Computed values

Formula  System  Method  Remark  Result
direct dissociation of CN* to adsorbed C and adsorbed N over Ir(111)  -  harmonic transition-state theory on RPBE//rev-vdW-DF2  -  log10 of the forward rate coefficient in s⁻¹ at 200 °C -4.9; log10 of the forward rate coefficient in s⁻¹ at 300 °C -1.9; log10 of the forward rate coefficient in s⁻¹ at 400 °C 0.2; log10 of the backward rate constant in site⁻¹ s⁻¹ at 300 °C and unit coverages -3.4
CoH* + H* → Co* + H2* on Co(0001)  -  harmonic transition-state theory on RPBE//rev-vdW-DF2  probably too high; only an estimate, as no saddle converged  log10 of the forward rate constant in s⁻¹ at 200 °C, per site at unit coverages 4.9; log10 of the forward rate constant in s⁻¹ at 300 °C, per site at unit coverages 6.6; log10 of the forward rate constant in s⁻¹ at 400 °C, per site at unit coverages 7.8; log10 of the backward rate constant in site⁻¹ s⁻¹ at 300 °C and unit coverages 10.2
reaction Ru(cod)* → Ru* + cod* on Ru(0001)  cod: 1,5-cyclooctadiene  harmonic transition-state theory on r²SCAN+rVV10//rev-vdW-DF2  the same calculation in rev-vdW-DF2 missed its lab check on barriers; DFT didn't follow the whole path  log10 of the forward rate coefficient in s⁻¹ at 200 °C -2.1; log10 of the forward rate coefficient in s⁻¹ at 300 °C 0.5; log10 of the forward rate coefficient in s⁻¹ at 400 °C 2.3; log10 of the backward rate constant in site⁻¹ s⁻¹ at 300 °C and unit coverages -1.7
the reaction SiF(CH3)2* → Si(CH3)2* + F* on W(110)  -  harmonic transition-state theory on rev-vdW-DF2  this method missed its lab check on barriers  log10 of the forward rate coefficient in s⁻¹ at 200 °C 8.5; log10 of the forward rate coefficient in s⁻¹ at 300 °C 9.3; log10 of the forward rate coefficient in s⁻¹ at 400 °C 9.8; log10 of the backward rate constant in site⁻¹ s⁻¹ at 300 °C and unit coverages 9.3